Relaxed structures from a DFT study of the reaction O-H* + TiF4 → O-TiF3* + HF (first ligand exchange) on hydroxylated monoclinic HfO2(-111), with 2.3 terminal OH and 2.3 bridging OH per nm²

They can include metastable forms, forms that only their symmetry keeps from distorting, and reference structures, such as a clean host or a free molecule. Many lattices were held, and may come from another functional. Learned potentials proposed many of the starting structures, and made any amorphous part.

A slab (4 F, 12 H, 36 Hf, 78 O and 1 Ti atoms), relaxed in r2SCAN+rVV10 with the first 45 atoms held:
131
Lattice="11.8704 0 0 -4.9449 11.0328 0 0 0 25" pbc="T T F"
H 5.751 0.775 6.004
H 0.148 4.439 6
H 6.411 8.122 6.001
O 6.536 0.742 6.556
O 0.933 4.409 6.553
O 7.196 8.091 6.554
H 7.313 2.317 6.789
H 1.708 5.995 6.787
H -3.897 9.674 6.787
O 7.827 3.063 7.194
O 2.221 6.74 7.193
O -3.384 10.418 7.194
O 10.59 0.437 7.717
O 4.985 4.115 7.717
O -0.62 7.793 7.717
O 4.18 0.523 7.891
O -1.425 4.201 7.891
O 4.84 7.878 7.891
O 1.743 1.992 8.309
Hf 9.5 2.307 8.263
O 8.008 5.67 8.308
Hf 3.895 5.984 8.263
O 2.403 9.348 8.307
Hf -1.71 9.662 8.263
Hf 6.26 0.164 8.485
O 8.253 0.694 8.528
Hf 3.756 2.563 8.468
Hf 0.655 3.841 8.484
O 2.648 4.372 8.528
Hf -1.849 6.241 8.467
Hf 6.92 7.519 8.484
O -2.957 8.05 8.527
Hf 4.416 9.918 8.467
Hf 0.508 0.409 8.787
Hf 6.774 4.087 8.787
Hf 1.168 7.764 8.787
O 5.817 2.115 9.188
O 0.213 5.793 9.187
O 6.478 9.47 9.187
O -0.555 2.245 9.378
O 5.71 5.923 9.378
O 0.105 9.6 9.378
O 8.502 3.201 9.729
O 2.897 6.879 9.728
O -2.708 10.556 9.728
O 3.696 2.765 10.43
O -1.904 6.45 10.437
O 4.36 10.112 10.434
O 6.605 0.14 10.782
O 1.006 3.83 10.782
O 7.28 7.517 10.804
O 0.212 0.292 10.94
O 6.469 3.981 10.938
O 0.863 7.658 10.943
Hf 5.492 1.982 11.287
Hf -0.115 5.66 11.302
Hf 6.149 9.334 11.289
Hf -0.269 2.278 11.533
O 4.223 0.415 11.614
O -1.382 4.083 11.601
Hf 5.995 5.97 11.563
O 4.884 7.772 11.605
Hf 0.386 9.634 11.58
O 9.625 1.67 11.656
Hf 8.511 3.48 11.739
O 4.024 5.371 11.681
O -1.593 9.037 11.692
Hf -2.684 10.861 11.745
Hf 2.905 7.178 11.757
Hf 8.353 0.115 11.973
Hf 2.754 3.808 11.969
Hf -2.824 7.451 12.002
O 1.777 1.8 12.344
O 8.032 5.468 12.336
O 2.417 9.151 12.36
O 7.229 1.938 12.483
O 1.634 5.642 12.498
O -3.969 9.311 12.533
O 4.55 3.02 12.823
O 5.206 10.355 12.837
O -1.066 6.645 12.861
O -0.28 2.52 13.559
O 5.996 6.264 13.607
O 0.348 9.894 13.614
O 8.803 3.469 13.873
O 3.222 7.202 13.942
O -2.395 10.895 13.941
O 2.426 3.693 14.05
O -3.155 7.321 14.119
O 3.08 11.023 14.063
Hf 1.469 1.705 14.492
Hf 7.749 5.313 14.45
Hf 2.093 9.037 14.5
O 5.589 1.419 14.733
O -0.002 5.034 14.741
O 6.269 8.761 14.748
Hf -3.66 9.312 14.683
Hf 7.589 1.917 14.789
Hf 4.493 3.265 14.781
Hf 1.997 5.612 14.803
Hf 5.125 10.576 14.799
Hf -1.104 6.776 14.884
O 0.235 0.097 14.968
Hf -1.268 3.422 15.035
O 6.516 3.751 14.955
O 0.891 7.428 14.995
Hf 5.011 7.179 15.127
Hf -0.601 10.938 15.124
O 9.659 1.552 15.407
O 4.062 5.266 15.434
O -1.567 8.919 15.391
O 3.262 1.765 15.512
O 9.505 5.2 15.524
O 3.907 9.044 15.528
O 6.737 6.258 16.029
O 0.423 2.698 16.082
O 1.108 10.07 16.081
H 0.934 3.459 16.485
H 1.616 10.791 16.535
O 7.302 1.365 16.723
O 1.693 4.972 16.709
O -3.736 8.919 16.818
H 6.878 6.1 16.965
F -1.362 7.111 17.072
F -1.403 10.678 17.123
H 6.693 8.472 17.192
H 8.075 1.347 17.295
H 2.452 4.935 17.298
Ti -2.045 8.87 17.288
F 5.761 8.195 17.358
F -1.852 8.851 19.054

A slab (4 F, 12 H, 36 Hf, 78 O and 1 Ti atoms), relaxed in r2SCAN+rVV10 with the first 45 atoms held:
131
Lattice="11.8704 0 0 -4.9449 11.0328 0 0 0 25" pbc="T T F"
H 5.751 0.775 6.004
H 0.148 4.439 6
H 6.411 8.122 6.001
O 6.536 0.742 6.556
O 0.933 4.409 6.553
O 7.196 8.091 6.554
H 7.313 2.317 6.789
H 1.708 5.995 6.787
H -3.897 9.674 6.787
O 7.827 3.063 7.194
O 2.221 6.74 7.193
O -3.384 10.418 7.194
O 10.59 0.437 7.717
O 4.985 4.115 7.717
O -0.62 7.793 7.717
O 4.18 0.523 7.891
O -1.425 4.201 7.891
O 4.84 7.878 7.891
O 1.743 1.992 8.309
Hf 9.5 2.307 8.263
O 8.008 5.67 8.308
Hf 3.895 5.984 8.263
O 2.403 9.348 8.307
Hf -1.71 9.662 8.263
Hf 6.26 0.164 8.485
O 8.253 0.694 8.528
Hf 3.756 2.563 8.468
Hf 0.655 3.841 8.484
O 2.648 4.372 8.528
Hf -1.849 6.241 8.467
Hf 6.92 7.519 8.484
O -2.957 8.05 8.527
Hf 4.416 9.918 8.467
Hf 0.508 0.409 8.787
Hf 6.774 4.087 8.787
Hf 1.168 7.764 8.787
O 5.817 2.115 9.188
O 0.213 5.793 9.187
O 6.478 9.47 9.187
O -0.555 2.245 9.378
O 5.71 5.923 9.378
O 0.105 9.6 9.378
O 8.502 3.201 9.729
O 2.897 6.879 9.728
O -2.708 10.556 9.728
O 3.703 2.77 10.429
O -1.906 6.457 10.438
O 4.368 10.132 10.432
O 6.605 0.144 10.789
O 1.008 3.832 10.777
O 7.288 7.518 10.799
O 0.209 0.292 10.946
O 6.474 3.983 10.936
O 0.859 7.66 10.945
Hf 5.495 1.981 11.289
Hf -0.118 5.663 11.301
Hf 6.151 9.331 11.282
Hf -0.265 2.285 11.535
Hf 6 5.969 11.54
O 4.222 0.415 11.604
O -1.389 4.085 11.575
O 4.881 7.768 11.564
Hf 0.379 9.637 11.592
O 9.636 1.666 11.699
O 4.033 5.371 11.69
Hf 2.903 7.181 11.75
O -1.602 9.039 11.702
Hf -2.686 10.863 11.748
Hf 8.514 3.486 11.75
Hf 8.352 0.112 11.976
Hf 2.758 3.811 11.964
Hf -2.827 7.449 12.013
O 1.78 1.805 12.335
O 2.416 9.162 12.346
O 8.03 5.468 12.356
O 7.233 1.945 12.49
O 1.635 5.637 12.491
O -3.982 9.315 12.545
O 4.549 3.008 12.827
O -1.074 6.637 12.866
O 5.177 10.267 12.855
O -0.254 2.612 13.547
O 6.028 6.333 13.575
O 0.337 9.882 13.631
O 8.812 3.498 13.897
O 3.235 7.207 13.9
O -2.354 10.91 13.946
O 2.439 3.698 14.047
O 8.036 0.002 14.07
O -3.174 7.349 14.13
Hf 1.484 1.731 14.478
Hf 7.749 5.354 14.489
Hf 2.112 9.041 14.483
Hf -3.634 9.368 14.682
O 0.197 0.158 14.758
O 5.597 1.427 14.766
Hf 7.597 1.936 14.797
Hf 4.496 3.259 14.786
O 0.009 5.05 14.773
Hf 2.003 5.619 14.792
Hf 5.129 10.59 14.801
O 6.511 3.786 14.928
Hf -1.087 6.801 14.895
O 0.917 7.436 14.928
Hf -1.257 3.449 15.04
O 6.321 8.809 15.033
Hf 5.011 7.163 15.059
Hf -0.585 10.935 15.179
O 9.676 1.56 15.402
O 4.082 5.285 15.396
O 3.264 1.764 15.531
O -1.644 8.875 15.455
O 3.925 9.01 15.541
O 9.51 5.256 15.551
O 0.428 2.69 16.083
O 6.677 6.303 16.101
O 1.184 10.065 16.053
H 0.948 3.44 16.49
H 1.668 10.761 16.556
O 7.33 1.422 16.736
O 1.742 4.964 16.695
H 7.237 6.72 16.779
O -3.54 9.764 16.807
F -0.87 7.192 17.049
F -1.141 10.596 17.154
H 8.099 1.435 17.312
H 2.51 4.932 17.273
H 7.523 9.615 17.308
Ti -1.95 8.738 17.407
F -3.271 7.515 17.748
F -1.409 8.979 19.064

A slab (4 F, 12 H, 36 Hf, 78 O and 1 Ti atoms), relaxed in r2SCAN+rVV10 with the first 45 atoms held:
131
Lattice="11.8704 0 0 -4.9449 11.0328 0 0 0 25" pbc="T T F"
H 5.751 0.775 6.004
H 0.148 4.439 6
H 6.411 8.122 6.001
O 6.536 0.742 6.556
O 0.933 4.409 6.553
O 7.196 8.091 6.554
H 7.313 2.317 6.789
H 1.708 5.995 6.787
H -3.897 9.674 6.787
O 7.827 3.063 7.194
O 2.221 6.74 7.193
O -3.384 10.418 7.194
O 10.59 0.437 7.717
O 4.985 4.115 7.717
O -0.62 7.793 7.717
O 4.18 0.523 7.891
O -1.425 4.201 7.891
O 4.84 7.878 7.891
O 1.743 1.992 8.309
Hf 9.5 2.307 8.263
O 8.008 5.67 8.308
Hf 3.895 5.984 8.263
O 2.403 9.348 8.307
Hf -1.71 9.662 8.263
Hf 6.26 0.164 8.485
O 8.253 0.694 8.528
Hf 3.756 2.563 8.468
Hf 0.655 3.841 8.484
O 2.648 4.372 8.528
Hf -1.849 6.241 8.467
Hf 6.92 7.519 8.484
O -2.957 8.05 8.527
Hf 4.416 9.918 8.467
Hf 0.508 0.409 8.787
Hf 6.774 4.087 8.787
Hf 1.168 7.764 8.787
O 5.817 2.115 9.188
O 0.213 5.793 9.187
O 6.478 9.47 9.187
O -0.555 2.245 9.378
O 5.71 5.923 9.378
O 0.105 9.6 9.378
O 8.502 3.201 9.729
O 2.897 6.879 9.728
O -2.708 10.556 9.728
O 3.691 2.771 10.434
O -1.901 6.439 10.433
O 4.361 10.122 10.436
O 6.61 0.136 10.791
O 1.016 3.826 10.788
O 7.268 7.522 10.786
O 0.213 0.297 10.942
O 6.467 3.983 10.939
O 0.868 7.648 10.938
Hf 5.485 1.988 11.301
Hf -0.101 5.648 11.293
Hf 6.14 9.337 11.289
Hf -0.266 2.286 11.543
Hf 0.387 9.625 11.542
O 4.224 0.403 11.602
O -1.376 4.092 11.608
Hf 5.997 5.964 11.567
O 4.874 7.776 11.621
O 9.63 1.685 11.676
Hf 8.508 3.502 11.75
O 4.025 5.36 11.694
O -1.601 9.034 11.663
Hf -2.691 10.86 11.74
Hf 2.906 7.157 11.758
Hf 8.356 0.131 11.981
Hf 2.771 3.788 12.01
Hf -2.849 7.455 11.967
O 8.035 5.483 12.333
O 1.769 1.802 12.367
O 2.43 9.134 12.367
O 7.241 1.961 12.476
O 1.635 5.621 12.514
O -3.983 9.302 12.538
O 4.527 2.969 12.839
O -1.056 6.683 12.837
O 5.218 10.368 12.846
O -0.273 2.551 13.576
O 6.005 6.28 13.58
O 0.345 9.837 13.579
O 8.813 3.546 13.911
O -2.405 10.857 13.876
O 3.192 7.166 13.983
O 8.001 0.007 14.056
O 2.459 3.67 14.139
O -3.174 7.339 14.074
Hf 1.453 1.682 14.51
Hf 7.7 5.367 14.499
Hf 2.116 9.041 14.495
O 5.582 1.346 14.703
O -0.008 5.077 14.719
Hf -3.602 9.296 14.694
Hf 7.595 1.941 14.791
Hf -1.118 6.883 14.798
O 6.291 8.792 14.826
Hf 5.148 10.628 14.801
Hf 4.476 3.114 14.866
O 6.498 3.753 14.866
Hf 1.956 5.604 14.861
O 0.279 0.084 15.036
Hf -1.275 3.481 15.039
O 0.882 7.454 15.021
Hf -0.616 10.808 15.038
Hf 4.997 7.277 15.079
O 9.683 1.571 15.328
O 4.18 5.193 15.497
O -1.621 8.935 15.454
O 3.91 9.124 15.485
O 3.224 1.559 15.556
O -2.337 5.356 15.56
O 0.413 2.721 16.088
O 6.606 6.225 16.086
O 1.08 10.074 16.097
H 0.926 3.446 16.53
H 1.611 10.781 16.524
O 7.39 1.588 16.74
H 7.436 7.565 16.687
O 1.704 5.043 16.754
O 7.968 8.417 16.752
F 4.949 3.272 16.952
F 4.619 7.111 17.118
Ti 5.277 5.192 17.193
H -3.09 8.228 17.238
H 6.69 1.993 17.263
H 2.357 5.093 17.466
F 6.654 4.711 18.209
F 4.009 5.179 18.458

A slab (4 F, 12 H, 36 Hf, 78 O and 1 Ti atoms), relaxed in r2SCAN+rVV10 with the first 45 atoms held:
131
Lattice="11.8704 0 0 -4.9449 11.0328 0 0 0 25" pbc="T T F"
H 5.751 0.775 6.004
H 0.148 4.439 6
H 6.411 8.122 6.001
O 6.536 0.742 6.556
O 0.933 4.409 6.553
O 7.196 8.091 6.554
H 7.313 2.317 6.789
H 1.708 5.995 6.787
H -3.897 9.674 6.787
O 7.827 3.063 7.194
O 2.221 6.74 7.193
O -3.384 10.418 7.194
O 10.59 0.437 7.717
O 4.985 4.115 7.717
O -0.62 7.793 7.717
O 4.18 0.523 7.891
O -1.425 4.201 7.891
O 4.84 7.878 7.891
O 1.743 1.992 8.309
Hf 9.5 2.307 8.263
O 8.008 5.67 8.308
Hf 3.895 5.984 8.263
O 2.403 9.348 8.307
Hf -1.71 9.662 8.263
Hf 6.26 0.164 8.485
O 8.253 0.694 8.528
Hf 3.756 2.563 8.468
Hf 0.655 3.841 8.484
O 2.648 4.372 8.528
Hf -1.849 6.241 8.467
Hf 6.92 7.519 8.484
O -2.957 8.05 8.527
Hf 4.416 9.918 8.467
Hf 0.508 0.409 8.787
Hf 6.774 4.087 8.787
Hf 1.168 7.764 8.787
O 5.817 2.115 9.188
O 0.213 5.793 9.187
O 6.478 9.47 9.187
O -0.555 2.245 9.378
O 5.71 5.923 9.378
O 0.105 9.6 9.378
O 8.502 3.201 9.729
O 2.897 6.879 9.728
O -2.708 10.556 9.728
O 3.694 2.775 10.439
O -1.903 6.441 10.433
O 4.357 10.108 10.432
O 6.608 0.142 10.784
O 1.018 3.826 10.795
O 7.261 7.505 10.783
O 0.215 0.303 10.94
O 6.468 3.982 10.939
O 0.868 7.648 10.938
Hf 5.48 1.987 11.304
Hf -0.108 5.653 11.296
Hf 6.15 9.333 11.292
Hf -0.261 2.284 11.54
Hf 0.39 9.63 11.536
O 4.222 0.407 11.609
O -1.375 4.091 11.615
Hf 5.992 5.96 11.572
O 4.879 7.773 11.648
O 9.628 1.686 11.657
Hf 8.511 3.492 11.737
O 4.02 5.36 11.686
O -1.591 9.037 11.66
Hf 2.904 7.159 11.754
Hf -2.699 10.849 11.753
Hf 8.359 0.128 11.965
Hf 2.775 3.786 12.02
Hf -2.852 7.476 11.969
O 8.038 5.475 12.331
O 1.776 1.801 12.378
O 2.43 9.133 12.363
O 7.24 1.959 12.483
O 1.635 5.622 12.518
O -3.98 9.297 12.503
O -1.062 6.692 12.836
O 5.222 10.391 12.827
O 4.543 2.981 12.858
O -0.281 2.524 13.576
O 5.99 6.223 13.602
O 0.361 9.872 13.566
O 8.814 3.524 13.893
O -2.424 10.844 13.902
O 8.02 0.012 14.036
O 3.19 7.162 13.981
O -3.188 7.328 14.07
O 2.477 3.679 14.153
Hf 7.736 5.338 14.448
Hf 1.456 1.663 14.513
Hf 2.099 9.053 14.497
O 5.591 1.357 14.719
O -0.018 5.074 14.693
O 6.252 8.779 14.726
Hf 7.587 1.925 14.783
Hf 1.931 5.608 14.84
Hf -1.135 6.892 14.8
Hf -3.622 9.266 14.799
Hf 5.147 10.628 14.782
Hf 4.495 3.112 14.888
O 6.525 3.757 14.945
O 0.251 0.089 15.032
Hf -1.268 3.474 15.028
O 0.877 7.453 14.994
Hf -0.621 10.795 15.041
Hf 4.973 7.291 15.058
O 9.659 1.592 15.39
O -1.567 8.913 15.414
O 4.207 5.225 15.535
O -2.343 5.332 15.547
O 3.905 9.128 15.483
O 3.234 1.565 15.557
O 0.411 2.723 16.086
O 6.656 6.264 16.101
O 1.072 10.064 16.081
H 0.922 3.457 16.516
H 1.59 10.823 16.481
H 7.16 7.005 16.559
O 7.306 1.279 16.684
O 1.661 5.051 16.734
O 7.933 8.539 16.687
F 4.871 3.33 17.018
F 4.615 7.125 17.133
H 8.05 1.271 17.292
Ti 5.104 5.206 17.294
H -3.183 8.523 17.284
H 2.253 5.121 17.494
F 6.512 4.939 18.33
F 3.816 5.2 18.512

A slab (4 F, 12 H, 36 Hf, 78 O and 1 Ti atoms), relaxed in r2SCAN+rVV10 with the first 45 atoms held:
131
Lattice="11.8704 0 0 -4.9449 11.0328 0 0 0 25" pbc="T T F"
H 5.751 0.775 6.004
H 0.148 4.439 6
H 6.411 8.122 6.001
O 6.536 0.742 6.556
O 0.933 4.409 6.553
O 7.196 8.091 6.554
H 7.313 2.317 6.789
H 1.708 5.995 6.787
H -3.897 9.674 6.787
O 7.827 3.063 7.194
O 2.221 6.74 7.193
O -3.384 10.418 7.194
O 10.59 0.437 7.717
O 4.985 4.115 7.717
O -0.62 7.793 7.717
O 4.18 0.523 7.891
O -1.425 4.201 7.891
O 4.84 7.878 7.891
O 1.743 1.992 8.309
Hf 9.5 2.307 8.263
O 8.008 5.67 8.308
Hf 3.895 5.984 8.263
O 2.403 9.348 8.307
Hf -1.71 9.662 8.263
Hf 6.26 0.164 8.485
O 8.253 0.694 8.528
Hf 3.756 2.563 8.468
Hf 0.655 3.841 8.484
O 2.648 4.372 8.528
Hf -1.849 6.241 8.467
Hf 6.92 7.519 8.484
O -2.957 8.05 8.527
Hf 4.416 9.918 8.467
Hf 0.508 0.409 8.787
Hf 6.774 4.087 8.787
Hf 1.168 7.764 8.787
O 5.817 2.116 9.188
O 0.213 5.793 9.187
O 6.478 9.47 9.187
O -0.556 2.245 9.378
O 5.71 5.923 9.378
O 0.104 9.6 9.378
O 8.502 3.201 9.728
O 2.897 6.879 9.728
O -2.708 10.556 9.728
O 3.703 2.785 10.433
O -1.893 6.463 10.439
O 4.366 10.135 10.428
O 6.613 0.154 10.768
O 1.009 3.853 10.795
O 7.285 7.499 10.796
O 0.203 0.306 10.944
O 6.468 3.979 10.939
O 0.868 7.649 10.947
Hf 5.492 1.98 11.287
Hf -0.128 5.668 11.312
Hf 6.161 9.337 11.289
Hf 5.997 5.961 11.54
Hf 0.394 9.64 11.538
O 4.216 0.417 11.569
Hf -0.272 2.304 11.566
O -1.395 4.086 11.558
O 4.883 7.77 11.575
O 9.639 1.683 11.716
O 4.008 5.369 11.683
Hf 2.911 7.188 11.741
O -1.57 9.027 11.714
Hf -2.7 10.852 11.742
Hf 8.514 3.489 11.762
Hf 8.358 0.121 11.972
Hf 2.755 3.798 11.979
Hf -2.827 7.454 12.009
O 1.758 1.815 12.321
O 2.434 9.165 12.331
O 8.03 5.466 12.356
O 7.228 1.944 12.492
O -3.965 9.306 12.492
O 1.627 5.632 12.558
O 4.534 2.998 12.844
O 5.186 10.333 12.83
O -1.072 6.564 12.908
O 0.416 9.992 13.545
O -0.228 2.721 13.612
O 5.972 6.228 13.569
O 8.805 3.483 13.93
O 3.257 7.239 13.893
O -2.388 10.916 13.884
O 2.432 3.695 14.099
O -3.188 7.366 14.09
O 3.097 11.031 14.072
Hf 1.492 1.69 14.459
Hf 7.737 5.357 14.481
Hf 2.133 9.075 14.478
O 5.598 1.424 14.741
Hf 2.065 5.681 14.718
O 0.883 7.483 14.704
O 6.252 8.758 14.735
O 0.226 0.088 14.838
Hf 7.586 1.936 14.799
Hf 4.497 3.22 14.808
Hf -3.624 9.314 14.759
Hf 5.145 10.57 14.791
Hf -1.137 6.994 14.921
O 6.499 3.789 14.995
Hf 5.032 7.18 15.047
Hf -0.593 10.864 15.019
Hf -1.287 3.427 15.19
O -1.556 8.994 15.34
O 9.662 1.563 15.418
O 0.174 5.088 15.388
O -2.323 5.328 15.392
O 4.018 5.257 15.419
O 3.267 1.673 15.556
O 3.922 9.028 15.565
O 0.428 2.438 16.048
O 6.704 6.402 16.084
O 1.074 10.064 16.069
H 7.222 7.156 16.479
H 1.593 10.796 16.501
O 7.302 1.336 16.719
O -3.889 8.725 16.69
H 0.813 2.679 16.904
O 1.961 6.158 16.86
F -0.743 6.882 16.995
H 8.066 1.323 17.303
F -1.154 4.021 17.307
H 2.734 5.818 17.331
H -3.111 8.669 17.255
Ti 0.303 5.287 17.456
F 1.399 3.909 17.943
F 0.082 5.839 19.112

A slab (4 F, 12 H, 36 Hf, 78 O and 1 Ti atoms), relaxed in r2SCAN+rVV10 with the first 45 atoms held:
131
Lattice="11.8704 0 0 -4.9449 11.0328 0 0 0 25" pbc="T T F"
H 5.751 0.775 6.004
H 0.148 4.439 6
H 6.411 8.122 6.001
O 6.536 0.742 6.556
O 0.933 4.409 6.553
O 7.196 8.091 6.554
H 7.313 2.317 6.789
H 1.708 5.995 6.787
H -3.897 9.674 6.787
O 7.827 3.063 7.194
O 2.221 6.74 7.193
O -3.384 10.418 7.194
O 10.59 0.437 7.717
O 4.985 4.115 7.717
O -0.62 7.793 7.717
O 4.18 0.523 7.891
O -1.425 4.201 7.891
O 4.84 7.878 7.891
O 1.743 1.992 8.309
Hf 9.5 2.307 8.263
O 8.008 5.67 8.308
Hf 3.895 5.984 8.263
O 2.403 9.348 8.307
Hf -1.71 9.662 8.263
Hf 6.26 0.164 8.485
O 8.253 0.694 8.528
Hf 3.756 2.563 8.468
Hf 0.655 3.841 8.484
O 2.648 4.372 8.528
Hf -1.849 6.241 8.467
Hf 6.92 7.519 8.484
O -2.957 8.05 8.527
Hf 4.416 9.918 8.467
Hf 0.508 0.409 8.787
Hf 6.774 4.087 8.787
Hf 1.168 7.764 8.787
O 5.817 2.115 9.188
O 0.213 5.793 9.187
O 6.478 9.47 9.187
O -0.555 2.245 9.378
O 5.71 5.923 9.378
O 0.105 9.6 9.378
O 8.502 3.201 9.729
O 2.897 6.879 9.728
O -2.708 10.556 9.728
O 3.71 2.786 10.437
O -1.901 6.458 10.423
O 4.365 10.149 10.437
O 6.632 0.17 10.791
O 1.009 3.821 10.788
O 7.271 7.505 10.78
O 0.205 0.311 10.944
O 6.475 3.969 10.947
O 0.865 7.662 10.941
Hf 5.494 1.98 11.286
Hf -0.109 5.654 11.282
Hf 6.145 9.341 11.302
O 4.214 0.417 11.543
Hf 5.994 5.96 11.542
Hf 0.399 9.655 11.533
Hf -0.27 2.292 11.582
O -1.388 4.088 11.575
O 4.879 7.763 11.574
O 9.626 1.688 11.717
O 4.024 5.347 11.688
Hf 2.905 7.165 11.743
O -1.564 9.042 11.726
Hf -2.702 10.859 11.747
Hf 8.522 3.501 11.754
Hf 8.385 0.109 12.011
Hf 2.749 3.795 11.998
Hf -2.855 7.482 11.962
O 8.035 5.475 12.346
O 2.441 9.162 12.337
O 1.764 1.805 12.354
O 1.623 5.62 12.49
O -3.974 9.32 12.489
O 7.235 1.954 12.555
O -1.105 6.604 12.822
O 4.534 2.933 12.865
O 5.197 10.321 12.866
O 0.462 10.101 13.54
O -0.263 2.63 13.618
O 5.993 6.25 13.566
O 3.237 7.172 13.861
O -2.384 10.889 13.906
O 8.858 3.54 13.953
O -3.175 7.388 14.046
O 8.077 0.008 14.147
O 2.432 3.694 14.103
Hf 2.16 9.046 14.449
Hf 1.466 1.701 14.489
Hf 7.739 5.396 14.486
O 0.854 7.532 14.632
Hf 7.608 1.98 14.748
Hf 4.49 3.216 14.817
Hf 2.028 5.693 14.794
Hf -1.118 6.958 14.761
O 6.275 8.722 14.773
Hf -3.613 9.299 14.799
O 6.515 3.796 14.912
O 0.048 5.168 14.947
Hf 5.173 10.476 14.891
O 0.256 0.091 14.981
O 5.671 1.422 14.987
Hf -0.596 10.846 15.026
Hf 4.994 7.113 15.066
Hf -1.229 3.621 15.153
O 4.087 5.186 15.39
O -1.522 8.963 15.403
O 3.272 1.649 15.55
O 9.723 1.568 15.471
O -2.347 5.45 15.501
O 3.914 8.909 15.494
O 0.527 2.738 16.056
O 6.698 6.375 16.095
O 1.047 9.945 16.097
H 7.215 7.128 16.496
O 2.08 6.43 16.663
O -3.868 8.66 16.71
O 7.735 1.81 16.838
H 0.905 9.266 16.769
H 0.435 2.331 16.935
F 4.93 10.697 17.078
F 9.978 3.399 17.159
H 2.654 6.021 17.317
H -3.098 8.63 17.285
Ti 9.642 1.494 17.466
H 7.027 1.79 17.488
F -0.532 1.506 18.118
F 8.833 1.366 19.044

A slab (3 F, 11 H, 36 Hf, 78 O and 1 Ti atoms), relaxed in r2SCAN+rVV10 with the first 45 atoms held:
129
Lattice="11.8704 0 0 -4.9449 11.0328 0 0 0 25" pbc="T T F"
H 5.751 0.775 6.004
H 0.148 4.439 6
H 6.411 8.122 6.001
O 6.536 0.742 6.556
O 0.933 4.409 6.553
O 7.196 8.091 6.554
H 7.313 2.317 6.789
H 1.708 5.995 6.787
H -3.897 9.674 6.787
O 7.827 3.063 7.194
O 2.221 6.74 7.193
O -3.384 10.418 7.194
O 10.59 0.437 7.717
O 4.985 4.115 7.717
O -0.62 7.793 7.717
O 4.18 0.523 7.891
O -1.425 4.201 7.891
O 4.84 7.878 7.891
O 1.743 1.992 8.309
Hf 9.5 2.307 8.263
O 8.008 5.67 8.308
Hf 3.895 5.984 8.263
O 2.403 9.348 8.307
Hf -1.71 9.662 8.263
Hf 6.26 0.164 8.485
O 8.253 0.694 8.528
Hf 3.756 2.563 8.468
Hf 0.655 3.841 8.484
O 2.648 4.372 8.528
Hf -1.849 6.241 8.467
Hf 6.92 7.519 8.484
O -2.957 8.05 8.527
Hf 4.416 9.918 8.467
Hf 0.508 0.409 8.787
Hf 6.774 4.087 8.787
Hf 1.168 7.764 8.787
O 5.817 2.115 9.188
O 0.213 5.793 9.187
O 6.478 9.47 9.187
O -0.555 2.245 9.378
O 5.71 5.923 9.378
O 0.105 9.6 9.378
O 8.502 3.201 9.729
O 2.897 6.879 9.728
O -2.708 10.556 9.728
O 3.699 2.765 10.43
O -1.909 6.451 10.438
O 4.365 10.12 10.436
O 6.607 0.144 10.784
O 1.003 3.828 10.779
O 7.283 7.515 10.801
O 0.21 0.289 10.944
O 6.474 3.981 10.936
O 0.862 7.661 10.942
Hf 5.493 1.979 11.288
Hf -0.121 5.661 11.301
Hf 6.152 9.333 11.292
Hf -0.268 2.277 11.535
Hf 5.998 5.964 11.54
O 4.22 0.416 11.612
O -1.383 4.082 11.605
O 4.885 7.772 11.605
Hf 0.386 9.638 11.578
O 9.627 1.67 11.668
Hf 8.512 3.483 11.749
O 4.022 5.372 11.673
Hf 2.9 7.181 11.749
O -1.594 9.037 11.699
Hf -2.689 10.855 11.751
Hf 8.355 0.113 11.983
Hf 2.754 3.809 11.964
Hf -2.828 7.451 12.014
O 1.774 1.799 12.342
O 8.034 5.468 12.36
O 2.422 9.158 12.353
O 7.23 1.938 12.49
O 1.63 5.64 12.49
O -3.973 9.304 12.546
O 4.554 3.025 12.823
O -1.071 6.648 12.861
O 5.207 10.337 12.855
O -0.281 2.527 13.562
O 5.993 6.247 13.573
O 0.368 9.912 13.606
O 8.795 3.478 13.89
O 3.199 7.207 13.908
O -2.394 10.901 13.945
O 2.423 3.693 14.043
O -3.166 7.327 14.141
O 3.09 11.022 14.08
Hf 1.47 1.71 14.492
Hf 7.735 5.338 14.489
Hf 2.097 9.044 14.5
O 5.598 1.434 14.736
O -0.005 5.037 14.741
Hf -3.644 9.317 14.727
Hf 7.593 1.927 14.8
Hf 4.493 3.268 14.78
Hf 1.986 5.611 14.793
O 6.275 8.762 14.831
Hf 5.136 10.572 14.816
Hf -1.099 6.789 14.885
O 0.239 0.102 14.973
Hf -1.271 3.428 15.039
O 6.511 3.783 14.985
Hf 4.988 7.156 15.031
O 0.9 7.432 14.984
Hf -0.595 10.945 15.118
O 9.665 1.554 15.415
O 4.061 5.276 15.398
O -1.515 8.924 15.36
O 3.265 1.772 15.508
O 9.502 5.219 15.531
O 3.919 9.014 15.553
O 0.424 2.704 16.082
O 6.672 6.359 16.101
O 1.12 10.074 16.078
H 0.938 3.461 16.486
H 1.624 10.794 16.537
H 7.191 7.019 16.589
O 7.308 1.367 16.729
O 1.711 4.972 16.701
O -3.626 8.873 16.807
F -1.266 7.108 17.059
F -1.366 10.693 17.109
H 8.072 1.36 17.312
H 2.473 4.941 17.286
Ti -1.962 8.865 17.29
F -1.781 8.86 19.06
